Simulation summary

PdAg (space group Fd-3m) by MACE-MPA-0 (machine-learned potential) -> relative energy E_rel vs. the CuPt-type polymorph 2.13 meV atom⁻¹